We ran RPBE//rev-vdW-DF2 on *Mo(OH) → *MoO + *H over Mo(110) (remark: this method puts whole depositions too far uphill) and found that its ΔE of reaction with adsorbates at infinite separation is -0.83 eV.
We ran r2SCAN on Cd on Ir's site at the intrinsic stacking fault on (111) in Ir (Fm-3m) and found that its net atomic charge of Cd from Bader analysis, site nearest the fault plane is 0.62 e, its shortest interatomic distance from Cd at the site adjacent to the fault plane (closest site) is 2.766 Å, its Q_Bader(Cd), far from the fault is 0.62 e, its Cd nearest-neighbour distance far from the fault plane is 2.762 Å and its V_rel (far from the fault) is 3.9 Å3.
When Na on In's site in zinc-blende InP (F-43m) (charge -2, no free-carrier scattering, 1e20 defects/cm³) is calculated with HSE06 (partly with r2SCAN force constants) + T-matrix and Boltzmann transport (remark: the same calculation in r2SCAN missed its lab check on dopants that give free carriers; the defect's scattering is probably a little low), the lattice thermal conductivity κ_L at 200 K is 28.5 W/(m·K), the lattice thermal conductivity κ_L at 400 K is 17.2 W/(m·K) and the lattice thermal conductivity κ_L at 600 K is 12.5 W/(m·K).
When the reaction Al* + 3 F* + HBr(g) → AlF2Br(g) + HF(g) at the added Al atom (originally bonded to 5 F) on alpha-AlF3 (01-12) slab with one surplus AlF3 formula unit on the surface (in-plane supercell area: 1.92 nm2) is calculated with rev-vdW-DF2//r2SCAN+rVV10 (remark: r2SCAN+rVV10 missed its lab check on which materials etch), the energy change of the overall reaction per etched atom is 3.10 eV.
We ran HSE06 ΔSCF on r2SCAN+rVV10 geometries on a C atom (in C6H6N; bonded to H and 2 C; one of 5 alike) of the adsorbed product of the step OH* + aniline → NHPh* + H2O on α-cristobalite SiO2(101) with 4.9 single silanols per nm² (coverage 0.61 per nm²) (remark: its lab check passed, but had no case like this; the product may have lower forms) and found that its C 1s XPS peak position on a binding-energy scale zeroed at the adsorbate-free surface's vacuum level and calibrated with one measured line is 289.96 eV.
We ran HSE06 on r2SCAN geometries on an O atom (bonded to 1 In and 3 Zn; 3.91 Å from the defect) at an O vacancy (charge +2; the missing O was bonded to 2 In and 2 Zn; nearest metals In at 1.6 Å, Zn at 2.8 Å, In at 2.8 Å, Zn at 3.2 Å and Zn at 3.2 Å) in amorphous ternary oxide containing indium and zinc in a mole ratio of 1 to 3 (remark: such values missed their lab check; a learned potential made the glass; includes a lasting rearrangement of the glass) and found that its ¹⁷O C_Q is -1.62 MHz.
When H2_ads + I_ads -> HI_ads + H_ads on TiN(100) (mixed N/Ti-terminated) is calculated with r2SCAN+rVV10//rev-vdW-DF2 (remark: not checked against measurements), the ΔE of reaction with adsorbates at infinite separation is 1.97 eV.
When W-substituted InGaZnO4 (R3m, 11.1% of the Ga sublattice, 1.4×10²¹ cm⁻³) (crystalline, separate Ga and Zn layers, periodic dopants (q = 0, site sym. m), undoped r2SCAN cell, w/o SOC) is calculated with TASK on r2SCAN geometries (remark: not checked against measurements; another form is close in energy, and other methods may prefer it), the total moment μ_tot per dopant is 2.03 Bohr magnetons, the magnetic moment of the tungsten atom is 1.64 Bohr magnetons and the magnetic moment on the neighbours of W is 0.06 Bohr magnetons.
When a Ga atom (neighbours O at 1.82, 1.83, 1.88 and 1.96 Å; nearest metal Ga at 3.16 Å; 2.49 Å from the defect) at interstitial H (charge +1; as a hydroxyl; nearest metals Ga at 2.5 Å, Ga at 2.7 Å, Ga at 2.8 Å, Ga at 2.8 Å and Ga at 2.8 Å) in Ga2O3 in the amorphous state is calculated with r2SCAN ΔSCF (remark: not checked against measurements; a learned potential made the glass; without the cell's charged background, about 0.2 eV higher per unit of positive charge), the Ga 2p core-level binding energy shift relative to the Ga average in the defect-free film is 0.51 eV.
We ran transition-state theory on rev-vdW-DF2//r2SCAN+rVV10 on bis(ethylcyclopentadienyl)ruthenium adsorbed on a full inhibitor layer of ethanethiol (bound by EtSH → C2H5S* + ½ H2; 6.3 per nm²) on clean Ru(0001) surface (1.57 nm² slab cell, gas phase at 10 Pa) (remark: not checked against measurements; with estimated vibrations) and found that its log10 θ_eq of the intact molecule at 250 °C, neglecting reactions is -9.6.
We ran rev-vdW-DF2 on the band of the rock of CH3 bonded to N (mixed with the rock of CH3 bonded to C; the lower in wavenumber of 2 such; 5 modes per cell) at the reacting site after the step Si-H* + Hf(NEtMe)4 → Si-Hf(NEtMe)3* + HNEtMe on hydrogen-terminated silicon (100)-(2×1) with one hydrogen atom at each end of every dimer (slab model with a cell area of 1.2 nm²) (remark: not checked against measurements; the product may have lower forms) and found that its infrared intensity I_⊥ (per cell, field perpendicular to the surface plane) is 5.3 km/mol.
When an O atom (bonded to 1 In, 1 Ga and 1 Zn; 3.75 Å from the defect) at an O vacancy holding one H (charge +1; as H on metal; the missing O was bonded to 1 In and 3 Zn; nearest metals Zn at 1.9 Å, In at 1.9 Å, Zn at 2.0 Å, Zn at 3.1 Å and Zn at 3.2 Å) in amorphous InGaZnO4 of low density (4.75 g/cm³) is calculated with r2SCAN (remark: such values missed their lab check; a learned potential made the glass), the ¹⁷O C_Q is 4.33 MHz and the asymmetry parameter of the nuclear quadrupole interaction is 0.36.
When an O atom (bonded to 3 In at 2.05 to 2.07 Å) in amorphous phase of In-Ga-Zn-O with 4:1:1 cation stoichiometry (melt-quench model no. 4, without defects) is calculated with r2SCAN with semicore states (remark: such values missed their lab check; a learned potential made the glass), the ¹⁷O C_Q is 6.02 MHz.
We ran HSE06 on L12 TaRh3 (remark: not checked against measurements) and found that its A_FS (sum of spin-up and spin-down) is 26.9 Å⁻², its mean Fermi velocity v_F is 7.78 ×10⁵ m/s and its g(E_F), electronic density of states per atom at the Fermi level is 0.338 states/(eV atom).
When the reaction N-H* + Mo(MeCp)(CO)2(NO) → N-Mo(CO)2(NO)* + MeCpH (Mo(MeCp)(CO)2(NO) = dicarbonyl(methylcyclopentadienyl)(nitrosyl)molybdenum) at a full inhibitor layer of acetic acid (bound by AcOH + NH2* → C2H3O2* + NH3; 4.3 per nm²) on amorphous Si3N4 surface with 4.3 NH2 nm⁻² and 4.3 NH nm⁻² (1.16 nm² slab cell, gas phase at 10 Pa) is calculated with transition-state theory on r2SCAN+rVV10 (remark: not checked against measurements; its edge-sharing tetrahedra may be unusually reactive; one patch of a glass that a learned potential made; the slab has a lower form; with estimated vibrations), the log₁₀ of the net reaction rate per surface site (s⁻¹) at 150 °C, side reactions ignored is -23.2, the log₁₀ of the net reaction rate per surface site (s⁻¹) at 250 °C, side reactions ignored is -19.2 and the log₁₀ of the net reaction rate per surface site (s⁻¹) at 350 °C, side reactions ignored is -16.5.
We ran r2SCAN on F on C's site next to interstitial F in 4H-SiC (P63mc) (4H polytype, charge 0, on the C site with 4 Si at 1.89 Å, atom: C with 4 Si at 1.86 to 1.90 Å, 3.3 Å from the defect) and found that its net Bader charge on C in the ground state is -2.74 e and its Δq_Bader(C) relative to the pristine bulk is -0.01 e.